Formula & System & Theory & Remark & Total electron-impact ionization cross section at 12 eV [Å²] & Total electron-impact ionization cross section at 15 eV [Å²] & Total electron-impact ionization cross section at 20 eV [Å²] & Total electron-impact ionization cross section at 30 eV [Å²] & Total electron-impact ionization cross section at 50 eV [Å²] & Total electron-impact ionization cross section at 70 eV [Å²] \\
\hline
gaseous HBr & name: hydrogen bromide & binary-encounter-Bethe (BEB) theory on Hartree-Fock orbitals with an ωB97M-V threshold & not checked against measurements & 0.127 & 0.889 & 2.11 & 3.55 & 4.52 & 4.58 \\